Calculated properties

crystal & space group & system & method & remark & energy relative to the C2 order with 46% unlike pairs [meV/atom] \\
\hline
Ag2B2S3Se & #1 & P1 atomic arrangement with 40% mixed pairs & PET-OMat-S+D3(BJ) (machine-learned potential) & doubtful: a label or description may not fit the structure that was computed & 4.313 \\